Calculated properties

PBEsol predicts that D022 NbAl3 (I4/mmm) has a room-temperature resistivity of 22.2 μΩ cm.
PBEsol gives Li2IrPt (P-6m2) a room-temperature resistivity of 7.5 μΩ cm.
r2SCAN predicts that Th₂BiSb (P4/mmm) has a room-temperature resistivity of 27.0 μΩ cm.
PBEsol gives YH (P3̄m1) a room-temperature resistivity of 26.2 μΩ cm.
r2SCAN gives SrRu₂P₂ (I4/mmm) a room-temperature resistivity of 23.1 μΩ cm.
r2SCAN predicts that Li2PtSn (F-43m) has a room-temperature resistivity of 9.1 μΩ cm.
r2SCAN predicts that IrCuBe₂ (P4/mmm) has a room-temperature resistivity of 6.9 μΩ cm.
r2SCAN gives Na₂PtH₂ (I4/mmm) a room-temperature resistivity of 35.1 μΩ cm.